Calculated properties

rSCAN predicts that K2MnF5 (space group P4/mmm) (remark: not the ground state; doubtful: the gap is so narrow that the bands may be inverted) has a harmonic average of the effective mass of holes over crystal directions of 1.557 mₑ. r²SCAN predicts that Cs4Ag2PAs (space group Amm2) has a harmonic average of the effective mass of holes over crystal directions of 1.167 mₑ. GGA-PBEsol predicts that Sr3HfTiMnO9 (space group P3m1) (on the lattice of Ba3HfTiMnO9) (remark: doubtful) has a harmonic average of the effective mass of holes over crystal directions of 3.171 mₑ. TASK predicts that C28H26Ge2 (space group P-1) (remark: doubtful) has a harmonic average of the effective mass of holes over crystal directions of 5.103 mₑ. r2SCAN+D3(BJ) gives C4H9N (space group P21/c) (+2.25% shear strain between [100] and [010]) (remark: doubtful: the cell may not be fully relaxed) a harmonic average of the effective mass of holes over crystal directions of 3.099 mₑ. r²SCAN gives ScWN3 (space group R3c) (remark: doubtful) a harmonic average of the effective mass of holes over crystal directions of 1.385 mₑ. r2SCAN+D3(BJ) gives C10H10Br4N2Pt (space group C2/m) (+1.5% shear strain between [001] and [010]) (remark: doubtful) a harmonic average of the effective mass of holes over crystal directions of 3.158 mₑ. GGA-PBEsol gives CdMg5S5Se (space group P3m1) a harmonic average of the effective mass of holes over crystal directions of 0.690 mₑ, a Voigt–Reuss–Hill shear modulus of 16.88 GPa, a Hill Young's modulus E_H of 46.06 GPa, a stiffness matrix element C11 of 81.96 GPa and a stiffness matrix element C12 of 48.73 GPa. r²SCAN predicts that InGaS3 (space group P61) (+1% biaxial strain in the (0001) plane) has a harmonic average of the effective mass of holes over crystal directions of 1.873 mₑ, an elastic strain energy of 0.665 meV per atom and an average in-plane stress (σ_xx + σ_yy)/2 (tensile > 0) of 0.554 GPa. GGA-PBEsol gives SrSnO3 (space group Imma) (+3.6% uniaxial strain along [010]) (remark: doubtful) a harmonic average of the effective mass of holes over crystal directions of 1.690 mₑ. mBJ predicts that SiC2N4 (space group Pn-3m) (+3% biaxial strain in the (001) plane, other dimensions held) (remark: doubtful) has a harmonic average of the effective mass of holes over crystal directions of 1.192 mₑ. rev-vdW-DF2+U gives C10H22MnN4O16P4 (space group P-1) (at 7.5 GPa) (remark: doubtful) a harmonic average of the effective mass of holes over crystal directions of 8.722 mₑ. r2SCAN+D3(BJ) gives C7H5Br2NO2 (space group P-1) (+1% uniaxial strain along [010]) a harmonic average of the effective mass of holes over crystal directions of 2.715 mₑ, an elastic strain energy of 0.080 meV per atom and a uniaxial stress σ (positive in tension) of 0.243 GPa. vdW-DF3-opt1 predicts that Sr2PbO4 (space group P21/c) (remark: doubtful) has a harmonic average of the effective mass of holes over crystal directions of 2.800 mₑ. rMS-RPBEl gives Rb4Te3Se (space group Pm) (+1.5% biaxial strain in the (001) plane) a harmonic average of the effective mass of holes over crystal directions of 0.768 mₑ. LDA predicts that C6H21AlN3P (space group Cc) (remark: doubtful) has a harmonic average of the effective mass of holes over crystal directions of 4.846 mₑ. GGA-PBEsol predicts that NaSr2Fe2N3 (space group C2/c) (-1.5% uniaxial strain along [100]) (remark: doubtful: the gap is so narrow that the bands may be inverted) has a harmonic average of the effective mass of holes over crystal directions of 0.862 mₑ. GGA-PBEsol gives GeSSe (space group I212121) (remark: doubtful) a harmonic average of the effective mass of holes over crystal directions of 0.481 mₑ. rev-vdW-DF2 predicts that SnY4S7 (space group P-3m1) has a harmonic average of the effective mass of holes over crystal directions of 1.218 mₑ. r2SCAN+D3(BJ) gives CCl2F3I (space group Cmce) (+2.4% uniaxial strain along [001], other dimensions held) a harmonic average of the effective mass of holes over crystal directions of 1.427 mₑ, an elastic strain energy of 0.506 meV per atom and a uniaxial stress σ (positive in tension) of 0.315 GPa. r2SCAN+D3(BJ) gives K2SI3Br3 (space group Fmm2) (+0.8% biaxial strain in the (001) plane) (remark: doubtful) a harmonic average of the effective mass of holes over crystal directions of 0.832 mₑ. r2SCAN+rVV10 gives AgCrP2S6 (space group P2/c) (+1.2% uniaxial strain along [001]) (remark: not the ground state; doubtful) a harmonic average of the effective mass of holes over crystal directions of 0.989 mₑ. rev-vdW-DF2 gives SnPSe (space group Pnna) (-2% biaxial strain in the (001) plane) (remark: doubtful) a harmonic average of the effective mass of holes over crystal directions of 0.509 mₑ. r²SCAN gives PbInAsSe (space group R3m) a harmonic average of the effective mass of holes over crystal directions of 0.503 mₑ.